Calculated properties

Q: What does BEEF-vdW on rev-vdW-DF2 geometries give for an ordered monolayer of the amine C6H7N (R-NH2 → RNH2*, R = phenyl) on bare W(110) (3.54 molecules per nm², 1 per cell) (remark: not checked against measurements)?
A: The energy change per molecule on reaction of the gas with the uncoated surface (negative if energy is released) is -0.88 eV and the work function of the unfunctionalized surface is 5.06 eV.

Task: estimate the rev-vdW-DF2 result for an ordered monolayer of the alkyne C10H18 (R-C≡CH → RCC* + ½ H2, R = octyl) on bare Cu(100) (5.26 molecules per nm², 2 per cell) (remark: not checked against measurements).
Answer: energy change per molecule on reaction of the gas with the uncoated surface (negative if energy is released) -1.61 eV, reaction energy per unit area relative to the uncoated surface and gas-phase molecules (negative = favorable) -8.5 eV/nm² and work function of the unfunctionalized surface 4.81 eV

Q: What does rev-vdW-DF2 give for an ordered monolayer of the alcohol C10H5F17O (R-OH → RO* + H*, R = 1H,1H,2H,2H-perfluorodecyl, H* on a surface anion) on HfO₂(1̄11) (monoclinic, clean surface) (coverage 2.29 molecules nm⁻², 1 per surface cell) (remark: not checked against measurements)?
A: The energy change per molecule on reaction of the gas with the uncoated surface (negative if energy is released) is -2.26 eV and the reaction energy per unit area relative to the uncoated surface and gas-phase molecules (negative = favorable) is -5.2 eV/nm².

Task: estimate the r2SCAN+rVV10 on rev-vdW-DF2 geometries result for an ordered monolayer of the alcohol C4H10O (R-OH → RO* + H*, R = butyl, H* on a surface anion) on bare anatase TiO2(101) (5.17 molecules per nm², 2 per cell) (remark: not checked against measurements; protons moved, so the layer isn't quite the equation's product).
Answer: energy change per molecule on reaction of the gas with the uncoated surface (negative if energy is released) -1.29 eV

Q: What does BEEF-vdW on rev-vdW-DF2 geometries give for an ordered monolayer of the aminosilane C16H21NSi (O-H* + R-SiMe2(NMe2) → O-SiMe2R* + HNMe2, R = biphenyl-4-yl) on hydroxylated α-Al₂O₃(0001) (15.3 bridging OH/nm²) (coverage 2.04 molecules nm⁻², 2 per surface cell) (remark: not checked against measurements)?
A: The energy change per molecule on reaction of the gas with the uncoated surface (negative if energy is released) is -0.50 eV.

Q: What does BEEF-vdW on rev-vdW-DF2 geometries give for an ordered monolayer of the sulfonic acid C6H6O3S (R-SO3H → RSO3* + H*, R = phenyl, H* on a surface anion) on bare Cu2O(111) (4.84 molecules per nm², 3 per cell) (remark: not checked against measurements; a non-stoichiometric surface may be more stable; not every molecule is bonded to the surface; protons moved, so the layer isn't quite the equation's product; includes a rearrangement of the surface)?
A: The energy change per molecule on reaction of the gas with the uncoated surface (negative if energy is released) is -1.35 eV.

Q: What does optB88-vdW on rev-vdW-DF2 geometries give for an ordered monolayer of the phosphonic acid C11H25O4P (R-PO(OH)2 → RPO3H* + ½ H2, R = 11-hydroxyundecyl) on clean Mo(110) single-crystal surface (coverage 3.58 molecules nm⁻², 1 per surface cell) (remark: not checked against measurements)?
A: The energy change per molecule on reaction of the gas with the uncoated surface (negative if energy is released) is -4.00 eV.